Calculations on BaVNiP2 (space group I-4m2) with GGA-PBEsol yield an orbital magnetic moment of the most magnetic element of -0.005 μB, a Poisson's ratio (Hill) of 0.258, an aggregate compressional wave velocity VP of 5.132 km/s, a S-wave velocity of the polycrystalline material of 2.933 km/s and a ΘD (elastic) of 365.8 K.
With WC, we obtain for SrLiBi (space group P-6m2) a mean atomic volume of 29.7 Å³/atom.
Calculations on Cs4CdZnGe2 (space group No. 12) (biaxial ε∥ = -3%, (001) plane) with GGA-PBEsol yield a mean atomic volume of 37.0 Å³/atom.
Calculations on Sr3Ca3Zn2 (space group P2/m) with BEEF-vdW yield an electronic DOS in a window of about ±0.4 eV centered on the Fermi energy of 1.006 states/eV per atom.
With r²SCAN, we obtain for D019 Fe3Ga (biaxial ε∥ = +3%, (0001) plane) an electronic DOS in a window of about ±0.2 eV centered on the Fermi energy of 0.594 states/eV per atom, a DOS spin polarization near EF of -24.21 % and a maximum atom-resolved spin moment of 2.581 μB. When unstrained Fe3Ga (Fm-3m) is measured, the ordered moment is 1.5 μB (for Fe, 298 K, site A).
Calculations on C4H6N4O3S2 (space group No. 2) (under 2 GPa) with r²SCAN-L yield a calculated minimum direct band gap of 3.279 eV.
Calculations on Sc3Ga2Al2N7 (space group No. 160) (uniaxially strained by +1.2% along [11-20]) with r²SCAN (remark: doubtful: the result may have an error that comes from the set-up or the analysis) yield a me* of 0.45 mₑ.
With HSE06, we obtain for HgMg4S5 (space group I-4) (+4.5% uniaxial strain along [110], other dimensions held) a calculated minimum direct band gap of 3.183 eV, an orientationally averaged effective hole mass (harmonic average) of 0.823 mₑ, a strain energy per atom of 12.16 meV atom⁻¹ and a stress along the uniaxial loading direction (positive for tension) of 3.692 GPa.
With LDA, we obtain for zirconium dodecaboride (space group No. 225) (biaxial ε∥ = +1%, (001) plane) a calculated E_gap of 0.00 eV. Measurements on unstrained ZrB12 (Fm-3m) find a band gap of 0 eV (a metal, no gap).
With BEEF-vdW, we obtain for Mn6S4SeTe (space group No. 8) (remark: not the ground state; doubtful: it includes the strain energy of another functional's geometry) a formation enthalpy of -0.53 eV/atom.
Calculations on VSnO4 (space group No. 31) with r²SCAN yield a maximum atom-resolved spin moment of 0.894 μB.
Calculations on α-bismuth (+1.5% uniaxial deformation along [11-20], cell otherwise fixed) with PET-OMat-S (machine-learned potential) yield a strain energy per atom of 1.501 meV atom⁻¹ and a stress along the uniaxial loading direction (positive for tension) of 0.881 GPa.